Simulation summary

With r2SCAN+rVV10, we obtain for a shorted capacitor of wurtzite Zn0.67Mg0.33O (0001) between N-ended TiN(111) electrodes (8 cation planes thick, ordered alloy with zigzag chains of the rarer cation, rock-salt TiN strained to fit the film, abrupt single-domain model, at the interface that the polarization points away from) (remark: not checked against measurements; the electrode is strained by up to 6.1%; an electrode reconstructed) an areal density of contacts from the film's Mg to the electrode's Ti of 3.7 per nm², a shortest length of contacts from the film's Mg to the electrode's Ti of 2.91 Å and a mean length of contacts from the film's Mg to the electrode's Ti of 2.91 Å.